{"formula": "MoWPt4Ni3", "sg": "Cm", "xc": "HSE06", "remark": "doubtful: it includes the strain energy of another functional's geometry", "mixing enthalpy with respect to C2/m W2Pt4Ni3 and C2/m Mo2Pt4Ni3 [meV atom⁻¹]": -0.345}